First-principles data

When subsurface interstitial O under the stepped Ru(10-15) surface (1.0 O atoms/nm², most stable site up to 2.15 Å deep) is calculated with rev-vdW-DF2, the largest host-lattice atomic displacement u<sub>max</sub> is 0.50 Å and the energy penalty for host lattice deformation is 1.93 eV. When O incorporated interstitially just under the mixed Al–Sc termination of Al<sub>3</sub>Sc(111) (4 O* per cell, areal density 4.6 nm⁻², weakest-binding one moved to its minimum-energy site in the first 2.15 Å under the surface, other O* staying adsorbed) is calculated with rev-vdW-DF2, the maximum host-atom displacement induced by all O atoms in the cell is 0.32 Å and the total host strain energy E<sub>strain</sub> from all O atoms in the cell is 0.70 eV. We ran rev-vdW-DF2 on the saddle-point configuration for an inward C hop at the Si-terminated IrSi(011) surface (axes b < a < c, 1.3 C atoms/nm², between its most stable site on the surface and that up to 2.15 Å deep) and found that its largest host-lattice atomic displacement u<sub>max</sub> is 0.96 Å and its energy penalty for host lattice deformation is 1.98 eV. We ran rev-vdW-DF2 on the transition state for diffusion of H into the Al-terminated θ-CuAl2(001) surface (the most weakly bound atom of an adsorbed layer of 9.6 H atoms/nm² (7 per cell), with the others left on the surface, between its most stable site up to 2.15 Å deep and that 2.15 to 5 Å deep) (remark: the saddle leads to a state with another adatom moved) and found that its maximum host-atom displacement induced by all H atoms in the cell is 0.94 Å and its total host strain energy E<sub>strain</sub> from all H atoms in the cell is 1.21 eV. When C(ads) on the Nb (110) facet (1.6 C/nm², most stable site) is calculated with rev-vdW-DF2, the largest host-lattice atomic displacement u<sub>max</sub> is 0.40 Å and the energy penalty for host lattice deformation is 0.70 eV. When the transition state for diffusion of C into the Co/Si-terminated CoSi(100) surface (1.3 C atoms/nm², between its most stable site on the surface and that up to 2.15 Å deep) is calculated with rev-vdW-DF2, the largest host-lattice atomic displacement u<sub>max</sub> is 0.79 Å and the energy penalty for host lattice deformation is 1.43 eV. We ran rev-vdW-DF2 on the transition state for diffusion of H into the Si-terminated C54-TiSi2(111) surface (axes a < b < c, the most weakly bound atom of an adsorbed layer of 10.3 H atoms/nm² (7 per cell), with the others left on the surface, between its most stable site up to 2.15 Å deep and that 2.15 to 4.3 Å deep) (remark: the clean surface is partly reconstructed; the layer reconstructs the surface, and other reconstructions may be lower) and found that its maximum host-atom displacement induced by all H atoms in the cell is 1.15 Å and its total host strain energy E<sub>strain</sub> from all H atoms in the cell is 1.48 eV. When interstitial Si in the Rh(111) subsurface (Si areal density 1.8 nm⁻², energetically preferred site between 2.15 and 4.3 Å deep) is calculated with rev-vdW-DF2 (remark: metastable, as a structure with a displaced host atom lies lower), the largest host-lattice atomic displacement u<sub>max</sub> is 0.43 Å and the energy penalty for host lattice deformation is 3.06 eV. When the H in-diffusion saddle point at the (111)-oriented Cu surface (θ_H = 15.8 nm⁻² (8 atoms/cell), least-bound adatom between its lowest on-surface minimum and its lowest subsurface minimum at depth ≤ 2.15 Å, rest of the adlayer still adsorbed) is calculated with rev-vdW-DF2, the maximum host-atom displacement induced by all H atoms in the cell is 0.19 Å and the total host strain energy E<sub>strain</sub> from all H atoms in the cell is 0.37 eV. When Al/Ni-terminated NiAl(110) with H at the transition state for inward diffusion (between the most favorable on-surface site and the most favorable site in the first 2.15 Å below the surface, 1.4 H atoms/nm²) is calculated with rev-vdW-DF2, the largest host-lattice atomic displacement u<sub>max</sub> is 0.44 Å and the energy penalty for host lattice deformation is 0.37 eV. When interstitial N in the Ta(110) subsurface (1.6 nitrogen atoms per nm², in the most stable of the sites lying up to 2.15 Å under the surface) is calculated with rev-vdW-DF2, the largest host-lattice atomic displacement u<sub>max</sub> is 0.58 Å and the energy penalty for host lattice deformation is 1.03 eV. We ran rev-vdW-DF2 on atomic F on the Si-terminated TaSi2(10-12) surface (1.0 F atoms/nm², most stable site) and found that its largest host-lattice atomic displacement u<sub>max</sub> is 0.15 Å and its energy penalty for host lattice deformation is 0.12 eV.